DFT results

CaLa2CrO6 (P-1, No. 2) | r2SCAN+U shifted to the HSE06 gap | n(0) 2.13 | ε∞ 4.54 | refractive index at 589 nm 2.20 | static electronic birefringence 0.130 | refractive-index anisotropy at 589 nm 0.168 | photon energy at which the direct absorption coefficient reaches 1 μm⁻¹ 2.94 eV
RbK2DyV2O8 (P-3m1, No. 164) | r2SCAN shifted to the HSE06 gap | n(0) 1.82 | ε∞ 3.33 | refractive index at 589 nm 1.86 | static electronic birefringence 0.065 | refractive-index anisotropy at 589 nm 0.069 | Abbe number Vd 30
Ac2Mn2O3Se2 (I4/mmm, No. 139) | r2SCAN shifted to the HSE06 gap | n(0) 2.30 | ε∞ 5.28 | refractive index at 589 nm 2.39 | static electronic birefringence 0.065 | refractive-index anisotropy at 589 nm 0.086 | Abbe number Vd 18
LiTlIrF6 (C2/c, No. 15) | r2SCAN shifted to the HSE06 gap | n(0) 1.67 | ε∞ 2.80 | refractive index at 589 nm 1.90 | static electronic birefringence 0.076 | refractive-index anisotropy at 589 nm 0.331 | photon energy at which the direct absorption coefficient reaches 1 μm⁻¹ 2.07 eV
HgTcO4Cl (C2/m) | r2SCAN+rVV10 shifted to the HSE06 gap | n(0) 2.05 | ε∞ 4.21 | refractive index at 589 nm 2.13 | static electronic birefringence 0.143 | refractive-index anisotropy at 589 nm 0.159 | Abbe number Vd 18
PtAuF6 (P-1, No. 2) | r2SCAN shifted to the HSE06 gap | n(0) 1.96 | ε∞ 3.86 | refractive index at 589 nm 2.12 | static electronic birefringence 0.228 | refractive-index anisotropy at 589 nm 0.352 | photon energy at which the direct absorption coefficient reaches 1 μm⁻¹ 2.41 eV
Cs2PaU2S6 (C2/m, No. 12) | r2SCAN+rVV10 shifted to the HSE06 gap | n(0) 2.96 | ε∞ 8.76 | refractive index at 589 nm 1.98 | static electronic birefringence 1.137 | refractive-index anisotropy at 589 nm 0.401 | photon energy at which the direct absorption coefficient reaches 1 μm⁻¹ 0.86 eV
BaCdOSe (P63mc) | r2SCAN+rVV10 shifted to the HSE06 gap | n(0) 2.21 | ε∞ 4.88 | refractive index at 589 nm 2.34 | static electronic birefringence 0.153 | refractive-index anisotropy at 589 nm 0.213 | photon energy at which the direct absorption coefficient reaches 1 μm⁻¹ 2.68 eV